Calculations on Fe on Si's site in 4H-SiC (space group P63mc) (4H polytype, charge +1, spin 3/2, on the hexagonal site of Si, about C3v symmetry, nucleus: C with 3 Si at 1.87 to 1.88 Å and 1 Fe at 1.94 Å, 1.94 Å from the atom with the most spin) with DD-PBE0 on HSE06 geometries (remark: the ground state is unsure) yield an isotropic ¹³C hyperfine coupling constant of 12.0 MHz, a b(¹³C) (where A∥ = a + 2b) of 5.88 MHz and a net spin within the atom's Voronoi cell of 0.171 electrons.